Calculated properties

| Crystal | Symmetry | Method | Remark | Energy of mixing from Ba3GeO5 and Ba3GeS5 in the P-43m structure [meV/atom] |
|---|---|---|---|---|
| Ba3GeS3O2 | Cmm2 | PBEsol+D3 | doubtful: the cell and its end members may not have kept one structure | 15.14 |